Calculated properties

- zinc-blende ZnSe (space group No. 216), Pb atom occupying a Zn lattice site, μ_tot(q = +2) = 0 μB, μ_tot(q = +1) = 1 μB: HSE06 + one-dimensional multiphonon theory (remark: other routes probably dominate; such values missed their lab check badly, and real capture can be far faster) direct multiphonon hole capture cross-section at 300 K, charge state +1 1.4e-20 cm², direct multiphonon hole capture cross-section at 150 K, charge state +1 4.6e-21 cm², direct multiphonon hole capture cross-section at 450 K, charge state +1 2e-20 cm², hole capture coefficient C_p at 300 K by direct multiphonon capture, initial charge state +1 1.7e-13 cm³/s, activation energy of the hole capture cross section near 300 K for charge state +1 0.03 eV
- c-silicon, Sb–Te complex (Sb_Si–Te_Si), μ_tot(q = +1) = 0 μB, μ_tot(q = 0) = 1 μB: r2SCAN + one-dimensional multiphonon theory with HSE06 coupling (remark: it has rearranged away from the named sites; depends on the cell's size; from an extrapolated curve; near or past the s-wave limit, so it only shows fast capture; such values missed their lab check badly, and real capture can be far faster) electron capture cross-section σ_n at 300 K via direct multiphonon emission, defect charge q = +1 before capture 3e-13 cm²
- monoclinic hafnia, Si–vacancy complex (Si_Hf–Va_O), 3-fold Hf-coordinated O site, mean distance 2.08 Å, total magnetic moment 0 μB for q = -2 and 1 μB for q = -3, metastable configuration for q = -3: HISS + one-dimensional multiphonon theory with HSE06 coupling (remark: a lower electronic state was found; it has rearranged away from the named sites; one charge is never the lowest (negative U); such values missed their lab check badly, and real capture can be far faster) electron capture cross-section σ_n at 300 K via direct multiphonon emission, defect charge q = -2 before capture 9.3e-20 cm²
- wurtzite zinc(II) oxide, C atom occupying an O lattice site, μ_tot(q = 0) = 2 μB, μ_tot(q = -1) = 1 μB: r2SCAN + one-dimensional multiphonon theory with HSE06 coupling (remark: the carrier changes its orbital on the way; one charge would lose its carrier to a band; such values missed their lab check badly, and real capture can be far faster) electron capture cross-section σ_n at 300 K via direct multiphonon emission, defect charge q = 0 before capture 4.5e-20 cm²
- HfZrO4 (space group Pc), Sb on Hf's site, net spin 1 μB at charge 0 and 0 μB at charge -1: r2SCAN + one-dimensional multiphonon theory with HSE06 coupling (remark: one charge is never the lowest (negative U); the host also self-traps holes; other routes probably dominate; such values missed their lab check badly, and real capture can be far faster) direct multiphonon hole capture cross-section at 300 K, charge state -1 6.3e-19 cm²
- β-Si3N4 (space group P63/m), O on N's site next to a vacancy of N, on the N site with 3 Si neighbours at a mean 1.73 Å and the N site with 3 Si neighbours at a mean 1.74 Å, net spin 0 μB at charge -2 and 1 μB at charge -3: DD-r2SCAN + one-dimensional multiphonon theory with HSE06 coupling (remark: the repulsion is overstated; such values missed their lab check badly, and real capture can be far faster) electron capture cross-section σ_n at 300 K via direct multiphonon emission, defect charge q = -2 before capture 5.6e-21 cm²
- bixbyite indium(III) oxide (space group No. 206), N–H complex (N_O–H_i), total spin moment of 1 μB in the +1 charge state and 0 μB in the 0 charge state, with a metastable structure in the 0 charge state: HISS + one-dimensional multiphonon theory with HSE06 coupling (remark: one charge is never the lowest (negative U); the host also self-traps holes; such values missed their lab check badly, and real capture can be far faster) direct multiphonon hole capture cross-section at 300 K, charge state 0 7e-19 cm²
- beta-gallium(III) oxide, Li–H complex (Li_Ga–H_i), gallium site having 4 oxygen neighbours, mean distance 1.84 Å, excess of spin-up over spin-down worth 2 μB at charge +1 and 1 μB at charge 0: DD-r2SCAN + one-dimensional multiphonon theory with HSE06 coupling (remark: the host also self-traps holes; from an extrapolated curve; such values missed their lab check badly, and real capture can be far faster) direct multiphonon hole capture cross-section at 300 K, charge state 0 7.5e-16 cm²